Computed values

Within HSE06 on r2SCAN geometries, an In atom (neighbours O at 2.12, 2.13, 2.27 and 2.34 Å; H at 1.69 Å; nearest metal In at 3.23 Å; 1.69 Å from the defect) at interstitial H (charge -1; as H on metal; nearest metals In at 1.7 Å, Ga at 2.3 Å, In at 3.0 Å, Ga at 3.2 Å and Ga at 3.2 Å) in amorphous ternary oxide containing indium and gallium in a mole ratio of 3 to 1 (remark: such values missed their lab check, which had only other elements; a learned potential made the glass; the structure isn't a minimum in HSE06; usually not the lowest form at this charge; includes a lasting rearrangement of the glass) is found to have a quadrupole coupling C_Q of ¹¹⁵In of -560 MHz and a field-gradient asymmetry η of 0.35.
An In atom (bonded to 5 O at 2.01 to 2.28 Å) in amorphous InGaZnO4 of low density (5.53 g/cm³) (defect-free, quenched sample 4) was studied in r2SCAN with semicore states (remark: such values missed their lab check, which had only other elements; a learned potential made the glass), where its quadrupole coupling C_Q of ¹¹⁵In equals 362 MHz.
Within r2SCAN with semicore states, an In atom (bonded to 6 O at 2.08 to 2.35 Å) in non-crystalline In–Ga–Zn oxide with [In]:[Ga]:[Zn] = 3:1:1 (sample 2, generated by quenching, no defect introduced) (remark: such values missed their lab check, which had only other elements; a learned potential made the glass; the sign means little, as η is near 1) is found to have a quadrupole coupling C_Q of ¹¹⁵In of -224 MHz.
An In atom (bonded to 6 O at 2.13 to 2.32 Å) in non-crystalline In–Ga–Zn oxide with [In]:[Ga]:[Zn] = 2:1:1 (sample 6, generated by quenching, no defect introduced) was studied in r2SCAN with semicore states (remark: such values missed their lab check, which had only other elements; a learned potential made the glass), where its quadrupole coupling C_Q of ¹¹⁵In equals 153 MHz.
An In atom (bonded to 5 O; to 6 O without the defect; 2.53 Å from the defect) at an O vacancy (charge +2; the missing O was bonded to 4 In; nearest metals In at 1.7 Å, In at 2.1 Å, In at 2.3 Å, In at 2.5 Å and Zn at 3.2 Å) in non-crystalline In–Ga–Zn oxide with [In]:[Ga]:[Zn] = 5:1:6 was studied in LAK on r2SCAN geometries (remark: such values missed their lab check, which had only other elements; a learned potential made the glass; includes a lasting rearrangement of the glass), where its quadrupole coupling C_Q of ¹¹⁵In equals -95 MHz.
An In atom (bonded to 5 O at 2.09 to 2.19 Å) in non-crystalline In–Ga–Zn oxide with [In]:[Ga]:[Zn] = 3:1:2 (sample 3, generated by quenching, no defect introduced) was studied in r2SCAN meta-GGA (remark: such values missed their lab check, which had only other elements; a learned potential made the glass; the sign means little, as η is near 1), where its quadrupole coupling C_Q of ¹¹⁵In equals 222 MHz and its field-gradient asymmetry η equals 0.92.
Within HSE06 on r2SCAN geometries, an In atom (bonded to 5 O; 3.02 Å from the defect) at interstitial H (charge -1; as H on metal; nearest metals In at 1.8 Å, In at 2.0 Å, Ga at 2.8 Å, In at 3.0 Å and In at 3.6 Å) in amorphous ternary oxide containing indium and gallium in a mole ratio of 1 to 2 (remark: such values missed their lab check, which had only other elements; a learned potential made the glass; usually not the lowest form at this charge; includes a lasting rearrangement of the glass) is found to have a quadrupole coupling C_Q of ¹¹⁵In of 168 MHz.
An In atom (bonded to 6 O at 2.13 to 2.40 Å) in amorphous In-Ga-Zn oxide (In:Ga:Zn = 10:1:1) (defect-free, quenched sample 4) was studied in r2SCAN with semicore states (remark: such values missed their lab check, which had only other elements; a learned potential made the glass), where its quadrupole coupling C_Q of ¹¹⁵In equals 223 MHz.
An In atom (bonded to 5 O; 3.22 Å from the defect) at interstitial H (charge -1; as H on metal; nearest metals In at 1.9 Å, In at 1.9 Å, Ga at 2.8 Å, Ga at 2.9 Å and In at 3.2 Å) in non-crystalline In–Ga–Zn oxide with [In]:[Ga]:[Zn] = 4:2:3 was studied in LAK on r2SCAN geometries (remark: such values missed their lab check, which had only other elements; a learned potential made the glass; usually not the lowest form at this charge), where its quadrupole coupling C_Q of ¹¹⁵In equals -232 MHz.
Within LAK on r2SCAN geometries, an In atom (with a share of the trapped electrons; neighbours O at 2.09, 2.18, 2.24 and 2.36 Å; nearest metal In at 2.98 Å; 1.72 Å from the defect) at an O vacancy (charge 0; the missing O was bonded to 3 In; nearest metals In at 1.7 Å, In at 1.9 Å, In at 2.6 Å, Ga at 3.4 Å and Ga at 3.5 Å) in amorphous ternary oxide containing indium and gallium in a mole ratio of 1 to 1 (remark: such values missed their lab check, which had only other elements; a learned potential made the glass) is found to have a quadrupole coupling C_Q of ¹¹⁵In of 302 MHz and a field-gradient asymmetry η of 0.35.
An In atom (bonded to 5 O at 2.05 to 2.34 Å) in non-crystalline In–Ga–Zn oxide with [In]:[Ga]:[Zn] = 4:1:1 (sample 3, generated by quenching, no defect introduced) was studied in r2SCAN meta-GGA (remark: such values missed their lab check, which had only other elements; a learned potential made the glass), where its quadrupole coupling C_Q of ¹¹⁵In equals 248 MHz and its field-gradient asymmetry η equals 0.84.
Within HSE06 on r2SCAN geometries, an In atom (neighbours O at 2.10, 2.11, 2.13, 2.14 and 2.28 Å; nearest metal Zn at 3.10 Å; 3.76 Å from the defect) at interstitial H (charge +1; as a hydroxyl; nearest metals Ga at 2.3 Å, Ga at 2.5 Å, Ga at 2.6 Å, In at 2.7 Å and In at 3.5 Å) in amorphous In-Ga-Zn oxide (In:Ga:Zn = 2:2:1) (remark: such values missed their lab check, which had only other elements; a learned potential made the glass; includes a lasting rearrangement of the glass; the sign means little, as η is near 1) is found to have a quadrupole coupling C_Q of ¹¹⁵In of -174 MHz and a field-gradient asymmetry η of 0.96.
Within HSE06 on r2SCAN geometries, an In atom (bonded to 5 O; to 6 O without the defect; 1.98 Å from the defect) at an O vacancy (charge 0; the missing O was bonded to 1 In, 1 Ga and 1 Zn; nearest metals Ga at 1.6 Å, Zn at 1.6 Å, In at 2.0 Å, In at 3.5 Å and Ga at 3.6 Å) in amorphous In-Ga-Zn oxide (In:Ga:Zn = 2:1:2) (remark: such values missed their lab check, which had only other elements; a learned potential made the glass; the sign means little, as η is near 1) is found to have a quadrupole coupling C_Q of ¹¹⁵In of -183 MHz.
Within HSE06 on r2SCAN geometries, an In atom (bonded to 6 O; 3.58 Å from the defect) at interstitial H (charge +1; as a hydroxyl; nearest metals In at 2.6 Å, In at 2.6 Å, In at 2.9 Å, In at 3.2 Å and Ga at 3.4 Å) in amorphous ternary oxide containing indium and gallium in a mole ratio of 2 to 1 (remark: such values missed their lab check, which had only other elements; a learned potential made the glass) is found to have a quadrupole coupling C_Q of ¹¹⁵In of -331 MHz.
Within HSE06 on r2SCAN geometries, an In atom (bonded to 5 O at 2.05 to 2.59 Å) in amorphous ternary oxide containing indium and zinc in a mole ratio of 1 to 1 (sample 2, generated by quenching, no defect introduced) (remark: such values missed their lab check, which had only other elements; a learned potential made the glass) is found to have a quadrupole coupling C_Q of ¹¹⁵In of -217 MHz.
An In atom (bonded to 5 O; 3.77 Å from the defect) at an O vacancy holding one H (charge -1; as H on metal; the missing O was bonded to 3 Ga; nearest metals Ga at 1.4 Å, In at 2.1 Å, Zn at 2.4 Å, Ga at 3.3 Å and Ga at 3.4 Å) in non-crystalline In–Ga–Zn oxide with [In]:[Ga]:[Zn] = 1:3:2 was studied in LAK on r2SCAN geometries (remark: such values missed their lab check, which had only other elements; a learned potential made the glass; metals trap two of the electrons, and in HSE06 such forms are almost never as stable as charge +1), where its quadrupole coupling C_Q of ¹¹⁵In equals -297 MHz.